Ge1 Si5 [Cmc21, #36], neutral Si monovacancy (site 5 of 5), 36-atom cell, Ge-rich
functional: MACE-MPA-0 (machine-learned potential)
energy of formation: 2.33 eV

ordered Si0.5Ge2.5N4 [Pm, #6], neutral N monovacancy (site 5 of 8), 28-atom cell
functional: GGA-PBE
remark: doubtful
net magnetic moment of the simulation cell (spin only): 0.386 Bohr magnetons
largest atomic spin magnetic moment: 0.054 Bohr magnetons

Hf1 S1 Se1 [P-6m2, #187], neutral Hf monovacancy (next to 6 Se), 24-atom cell
functional: PBE+D3(BJ)
electronic density of states near the Fermi level (within about 0.4 eV): 0.297 states/eV per atom

ordered In0.5Ga0.5Sb [P3m1, #156], (11-20) surface plane, 8.9 Å film
functional: HSE03
ionisation energy: 5.02 eV